First-principles data

Boltzmann transport with scattering in proportion to the density of states (r2SCAN's bands fitted to HSE06's, with spin-orbit coupling) run on BiGeTe3 in R-3, #148, temperature: 900, bands: hse06, doping: 20 finished: thermoelectric power for 10²⁰ electrons/cm³ at 900 K assuming a relaxation time inversely proportional to the density of states = 13 μV/K, S (p = 10²⁰ cm⁻³, T = 900 K, τ⁻¹ ∝ DOS) = 57 μV/K